Simulation summary

Calculations on BaLuB2O6 (R-3) with r²SCAN yield a DOS within ~0.2 eV of E_F of 0.777 states/eV per atom, a G_Hill of 29.92 GPa, a Hill Young's modulus E_H of 79.70 GPa, an elastic modulus C11 of 165.6 GPa, an elastic modulus C12 of 60.17 GPa and an elastic modulus C13 of 60.49 GPa.
Calculations on Mg2Lu2Zr (I4/mmm) with HSE06 yield a ΔH_f of -0.04 eV atom⁻¹.